Calculated properties

Task: estimate the PBEsol result for TiWB2 [Pmc21].
Answer: volume per atom 10.1 Å^3/atom

Q: What does PBEsol+DMFT give for an In atom occupying a Mg lattice site (In_{Mg}) in Ni4MgSb [F-43m] (1/4 substitution)?
A: The largest local d moment surviving at long times in the paramagnet is 0.142 μB and the maximum short-time (τ = 0) d-shell moment is 0.997 μB.

Q: What does r2SCAN+SOC give for neutral Ta on the Ga site (Ta_{Ga}) in GaCuTa4 [I422] (supercell size: 24 atoms, reference: pure elements) (remark: doubtful: it includes the strain energy of another functional's geometry)?
A: The formation enthalpy is 3.06 eV.

Q: What does SevenNet-0 (machine-learned potential) give for Zr substituting for Nb (7-fold site) in Nb3B4 [C2/m] (1 in 15)?
A: The energy of substitution is 0.01 eV.

Q: What does vdW-DF-C09 give for the (001) surface of HfCoGe [Pnma] (7.1 Å film)?
A: The density of states N(E) averaged over approximately EF ± 0.2 eV is 0.733 states/eV per atom.

Task: estimate the PBEsol result for FeCoRu2Ga4 [I4mm].
Answer: volume per atom 12.5 Å^3/atom

Task: estimate the vdW-DF result for neutral Pb on the Li site (Pb_{Li}) in CsCl-type PbLi (lead-rich, 32 atoms/cell).
Answer: formation enthalpy 0.55 eV

Task: estimate the r2SCAN result for a two-dimensional crystal of UO2F2 (uranyl fluoride) [R-3m] (2 monolayers).
Answer: direction-averaged hole mass mh (harmonic mean) 4.692 m0

Task: estimate the r2SCAN+D3(BJ)-ATM+SOC result for a sheet of SiSbSe3 [R-3] (1 layer).
Answer: E_form -0.31 eV/atom

Task: estimate the SevenNet-0 (machine-learned potential) result for a Mg atom occupying a Mn lattice site (Mg_{Mn}) (next to 6 Al and 6 Mn) in γ2-Al8Mn5 (1/10 substitution).
Answer: energy of substitution 1.17 eV

Task: estimate the MGGAC result for a (110)-oriented AlRu4Ti5 surface [P4/mmm] (8.7 Å thick layer).
Answer: work function 4.75 eV

Task: estimate the r2SCAN result for the (100) face of BaGeO3 (barium germanate) [P2_12_12_1] (9.1 Å thick layer).
Answer: mean nearest-neighbour distance 1.910 Å, slab thickness between the outermost nuclei 6.670 Å and minimum distance between any two atoms 1.701 Å

Task: estimate the r2SCAN result for a film, in (010) orientation, of PdRuO4 (~10 Å slab cut parallel to {110} of the tetragonal parent structure, with S occupying the outermost O sites).
Answer: work function 5.96 eV

Q: What does HSE06 give for a neutral Rb monovacancy (V_{Rb}) in vacancy-ordered double perovskite rubidium hexachlorozirconate [Fm-3m] (supercell size: 36 atoms) (remark: doubtful)?
A: The total spin magnetic moment of the cell is 1 μB.

Task: estimate the r2SCAN result for a Ga atom occupying a Zn lattice site (Ga_{Zn}) in Zn4Pt4La3 [C2/m] (1/12 substitution).
Answer: energy of substitution -0.41 eV

Task: estimate the r2SCAN result for Cd5Mg2Se2Te5 [Cm].
Answer: unit-cell parameter a 7.841 Å, length of lattice vector b 4.527 Å and c-axis length 25.96 Å

Task: estimate the mBEEF result for a (100)-oriented Al2InPd8 surface [C2/m] (19.3 Å thick layer).
Answer: work function 4.56 eV

Task: estimate the r2SCAN result for a (101)-oriented Sn3YLa4 surface [I4/mcm] (8.3 Å thick layer).
Answer: work function 3.11 eV

Q: What does LDA give for a (100)-oriented Ga2Ni5Sb surface [I4/mmm] (5.6 Å thick layer)?
A: The work function is 4.80 eV.

Task: estimate the mBEEF result for pyrochlore V2Y2O7.
Answer: density of states N(E) averaged over approximately EF ± 0.4 eV 0.214 states/eV per atom, spin polarization near the Fermi level 99.99 % and maximum site-projected spin moment 1.071 μB

Task: estimate the WC result for Li substituting for Zr in c-Zr3N4 [I-43d] (1 in 12) (remark: doubtful).
Answer: total spin magnetic moment of the cell 0.259 μB and maximum site-projected spin moment 0.043 μB

Task: estimate the PBEsol result for AlB2P2As [I-4m2] (remark: without LO-TO splitting).
Answer: ω_max(Γ) 693 1/cm

Q: What does r2SCAN give for a (100)-oriented Ga4NPAs2 surface [I-42m] (5.3 Å thick layer)?
A: The mean nearest-neighbour distance is 2.143 Å, the slab thickness between the outermost nuclei is 4.806 Å and the minimum distance between any two atoms is 1.945 Å.

Task: estimate the PET-OMAD-S (machine-learned potential) result for InPd7Ge2 [I4/mmm] (remark: without LO-TO splitting).
Answer: ω_max(Γ) 245 1/cm

Q: What does HSEsol give for a Cd atom occupying a Ni lattice site (Cd_{Ni}) in β1-trinickel silicide (1/24 substitution)?
A: The density of states N(E) averaged over approximately EF ± 0.4 eV is 0.213 states/eV per atom.

Task: estimate the optB88-vdW result for Pt2Ni3 [I4/mmm] (remark: doubtful: it includes the strain energy of another functional's geometry).
Answer: E_form 0.00 eV/atom

Task: estimate the MS-B86bl result for the (110) surface of In5S7 [C2/m] (10.8 Å film).
Answer: density of states N(E) averaged over approximately EF ± 0.2 eV 0.242 states/eV per atom

Task: estimate the LDA result for a (110)-oriented GaIrGe2 surface [Cmcm] (10.7 Å thick layer) (remark: doubtful: it includes the strain energy of another functional's geometry).
Answer: surface energy 1.42 J m-2

Q: What does rev-vdW-DF2 give for a Cu atom occupying a Ni lattice site (Cu_{Ni}) in Ni3Mo4 [P6/mmm] (16.7% Cu-doped)?
A: The density of states N(E) averaged over approximately EF ± 0.4 eV is 1.113 states/eV per atom.

Q: What does r2SCAN give for AlPt4Sc2Si3 [P-4m2]?
A: The unit-cell parameter a is 3.939 Å and the c-axis length is 10.55 Å.

Q: What does DD-RSH-CAM give for a B atom occupying a Ga lattice site (B_{Ga}) in 3R-silver gallium oxide (1/7 substitution)?
A: The calculated widest DOS gap near the Fermi level EF is 2.309 eV and the calculated ε(lowest unoccupied) − ε(highest occupied) is 2.309 eV.
Measurements on undoped AgGaO2 (α, delafossite, R-3m) find a band gap of 2.38 eV.

Task: estimate the PBEsol result for a (010)-oriented ZnCu2SiSSe3 surface [Cm] (11.5 Å thick layer).
Answer: surface energy 0.56 J m-2